Simulation summary

cubic LiPbIrH6 (No. 216)
functional: GGA-PBEsol
lowest optical-branch frequency at the BZ center (negative for an imaginary mode): 54.92 1/cm
orientationally averaged electronic relative permittivity εr,∞: 6.120
polarization-averaged long-wavelength refractive index: 2.474
linear birefringence (e-ray index minus o-ray index): 0.000

orthorhombic ordered Ta0.5Nb0.5P (No. 25), (010)-plane biaxial strain: -1.5%
functional: PET-OMat-S (machine-learned potential)
lowest optical-branch frequency at the BZ center (negative for an imaginary mode): 79.00 1/cm

rhombohedral tungsten hexachloride (WCl6) (No. 148), at a pressure of 2 GPa
functional: PET-OMAD-S+D3(BJ) (machine-learned potential)
lowest optical-branch frequency at the BZ center (negative for an imaginary mode): 92.65 1/cm

InGa3TiSb5 (R3m)
functional: PET-OMat-S (machine-learned potential)
lowest optical-branch frequency at the BZ center (negative for an imaginary mode): 20.88 1/cm